Computed values

SevenNet-0 (machine-learned potential) predicts that Pd2LaSrAs2 (#44) has a volume of 23.3 Å³ per atom. DFT-PBEsol predicts that sulfur-site arsenic in Cu3CsS2 (#164) (1 in 12) has a substitution energy of 2.26 eV. PET-OMat-S (machine-learned potential) predicts that indium-site tin (site 1 of 2) in In6ZnY (#123) (1 in 24) has a substitution energy of -0.13 eV. optB88-vdW gives tellurium-site bismuth (site 1 of 3) in V2Mo2S5Te3 (#156) (1 in 9) a density of states within about 0.4 eV of the Fermi level of 0.423 states/eV per atom, a spin polarisation near the Fermi level of -20.99 %, a net spin moment of the cell of 4.477 μB and a largest spin moment on one atom of 0.751 μB. r2SCAN+D3(BJ)-ATM predicts that selenium-site iodine in SnAlAgSe4 (#82) (1 in 20) has a net spin moment of the cell of 1 μB and a largest spin moment on one atom of 0.193 μB. HISS predicts that the (100) face of uranyl oxide (UO3) (#19) (10.4 Å film) has a theoretical band gap of 4.63 eV. In experiments on bulk UO3 (phase not stated), the band gap is 2.3 eV. MS0 predicts that Sb substituting for Al in Mn2CoAl (F-43m) (1 in 8) (remark: doubtful: it includes the strain energy of another functional's geometry) has a substitution energy of 0.68 eV. DFT (LDA) gives BaO3 (#41) a mean electron effective mass of 1.36 electron masses.